DFT results

1. alpha-arsenic tritelluride, vanadium-on-As substitution, 4i Wyckoff site, 6 Te neighbours, mean distance 2.87 Å: DD-RSH-CAM distance from the V atom to its nearest neighbour, Te (charge 0) 2.75 Å, displacement of the V atom from the lattice site (charge 0) 0.15 Å, distance from the V atom to its nearest neighbour, Te (charge -1) 2.81 Å, displacement of the V atom from the lattice site (charge -1) 0.15 Å